First-principles data

HSEsol predicts that Ga substituting for Au (11-fold site) in CoAu2In2 [P3m1] (1 in 12) (remark: doubtful) has a spin polarisation near the Fermi level of -22.59 % and a net spin moment of the cell of 11.05 μB.
DFT-HSE06 gives Zr4AsSe3S2 [C2/m] (remark: doubtful: it includes the strain energy of another functional's geometry) a formation energy of -1.54 eV/atom.
DFT-PBEsol gives S<sub>Se</sub> in K<sub>2</sub>HgGeSe<sub>4</sub> [I-42m] (1/16 substitution) a substitution energy of -0.12 eV.
DFT-PBEsol predicts that the (10-10) surface of Sc4RhPd2Ag [R-3m] (4.0 Å film) has a work function of 3.27 eV.
DFT-HSE06 gives the (001) surface of Zr<sub>2</sub>NiGe<sub>2</sub> [C2/m] (8.5 Å thick) (remark: doubtful: it includes the strain energy of another functional's geometry) a surface energy of 1.92 J/m2.
DFT-r2SCAN predicts that the (001) surface of Tl<sub>2</sub>TeCl<sub>2</sub>Br<sub>4</sub> [C2/m] (12.1 Å thick) has a theoretical band gap of 2.37 eV.
DFT-r2SCAN predicts that Sr2Cu4InGe3 [P-4m2] has a density of states within about 0.4 eV of the Fermi level of 0.414 states/eV per atom.
DFT-PBEsol predicts that the (11-20) surface of Mn<sub>6</sub>CN<sub>2</sub> [P-31m] (9.4 Å thick) has a surface energy of 2.73 J/m2.
PET-OMAD-S (machine-learned potential) predicts that neutral Va<sub>Ga</sub> (8-fold site) in Ca<sub>2</sub>Pt<sub>4</sub>AgGa<sub>3</sub> [P-4m2] (30-atom cell, chemical potentials of the pure elements) has a formation energy of 1.84 eV.
WC gives Cs<sub>2</sub>InCl<sub>5</sub> [I4mm] (remark: doubtful: it includes the strain energy of another functional's geometry) a formation energy of -1.65 eV/atom.
DFT-PBEsol predicts that Ge<sub>As</sub> (site 1 of 3) in In<sub>2</sub>Ga<sub>4</sub>As<sub>5</sub>Sb [C2] (1/10 substitution) (remark: doubtful: it relaxed to a cell whose proportions differ from the given one's by over 8%) has a substitution energy of 0.97 eV.
BEEF-vdW gives the (100) surface of Hf3Si2 [P4/mbm] (7.0 Å film) a theoretical band gap of 0.00 eV.
DFT-PBEsol predicts that Ga<sub>Si</sub> (site 2 of 2) in SnSiGe<sub>2</sub> [P-4m2] (1/6 substitution) has a substitution energy of -0.12 eV.
SevenNet-0 (machine-learned potential) predicts that NaLiO<sub>2</sub> [P6<sub>3</sub>/mmc] (remark: without LO-TO splitting) has a highest zone-center phonon of 764 cm-1.
DFT-r2SCAN gives In2AlGaSe6 [P1] a volume of 27.5 Å³/atom.
rev-vdW-DF2 gives Se4TeO [C2] a formation energy of -0.06 eV/atom.
DFT (LDA) gives neutral Va<sub>Sn</sub> in Tl<sub>2</sub>Sn<sub>2</sub>S<sub>3</sub> [C2/c] (simulation box of 28 atoms) a theoretical widest gap near the Fermi level of 0.613 eV and a theoretical gap between filled and empty levels of 0.613 eV.
DFT-PBEsol predicts that TaNbSi<sub>3</sub>C<sub>5</sub> [P3m1] has a density of states within about 0.4 eV of the Fermi level of 0.339 states/eV per atom.
rMS-RPBEl gives neutral Ga<sub>S</sub> (site 3 of 3) in Ga<sub>2</sub>TeS [Cm] (36-atom cell, chemical potentials of the pure elements) (remark: doubtful: it includes the strain energy of another functional's geometry) a formation energy of 2.90 eV.
r2SCAN+D3(BJ)-ATM+SOC predicts that a neutral N vacancy (next to 2 Ga, 1 Mg and 1 Sn) in MgGaSnN3 [Cc] (36-atom cell, from the pure elements) (remark: doubtful: it includes the strain energy of another functional's geometry) has a formation energy of 3.23 eV.
DFT-HSE06 gives ScTi<sub>7</sub>Ni<sub>4</sub> [Cm] (distant dopant pair) a density of states within about 0.4 eV of the Fermi level of 0.569 states/eV per atom.
DFT-PBEsol predicts that the (11-20) surface of BaMoF6 [R-3m] (11.2 Å film) has a largest spin moment on one atom of 1.365 μB.
DFT-PBEsol predicts that a neutral Cd vacancy (next to 4 Te) in Cd2Hg2STe3 [P3m1] (32-atom cell, from the pure elements) (remark: doubtful) has a formation energy of 1.97 eV.
DFT (LDA) gives Cd<sub>Zn</sub> in Mg<sub>2</sub>ScZn [P4mm] (1/8 substitution) (remark: doubtful: it includes the strain energy of another functional's geometry) a substitution energy of 0.07 eV.
PET-MAD-S 1.6 (machine-learned potential) predicts that InSn<sub>3</sub> [I4/mmm] (remark: doubtful: it relaxed to a cell whose proportions differ from the given one's by over 8%) has a formation energy of 0.17 eV/atom.
DFT (LDA) predicts that In<sub>Zn</sub> (4-fold site) in Y<sub>2</sub>AgZn<sub>3</sub>Ga<sub>4</sub> [P-4m2] (1/12 substitution) has a density of states within about 0.4 eV of the Fermi level of 0.336 states/eV per atom.
DFT-r2SCAN gives Pt substituting for Ir (next to 7 Ir and 5 Ti) in TiIr2 [C2/m] (1 in 24) a density of states within about 0.4 eV of the Fermi level of 0.557 states/eV per atom.
MACE-MPA-0 (machine-learned potential) gives the (110) surface of MoCr [Pm-3m] (6.3 Å film) a surface energy of 2.74 J/m2.
optB88-vdW predicts that the (010) surface of Sr<sub>3</sub>Al<sub>2</sub>Ge<sub>2</sub> [Immm] (12.0 Å thick) has a density of states within about 0.2 eV of the Fermi level of 0.394 states/eV per atom.
optB86b-vdW predicts that the (101) surface of CaZn<sub>4</sub>Al<sub>2</sub> [I4/mmm] (12.3 Å thick) has a work function of 4.50 eV.
PBEsol+D3(BJ) gives Li<sub>Zn</sub> in SrAu<sub>3</sub>Zn<sub>2</sub> [P6/mmm] (x_Li = 8.33%) a density of states within about 0.4 eV of the Fermi level of 0.382 states/eV per atom.
DFT-r2SCAN predicts that Ga<sub>Si</sub> (next to 5 Ni, 2 Pd and 2 Pt) in PtPd<sub>2</sub>Ni<sub>5</sub>Si<sub>4</sub> [Pm] (1/8 substitution) has a density of states within about 0.4 eV of the Fermi level of 0.276 states/eV per atom.